compound	system	method	remark	length of the newly formed Cl-La bond in the product [Å]
(0001) LaF₃ surface	ligand transfer F* + TiCl4 → Cl* + TiFCl3, which hands Cl to a top La atom (originally bonded to 9 F; already with 2 Cl in place of as many F), 1.33 nm² cell	r²SCAN+rVV10	other bonds change too	2.91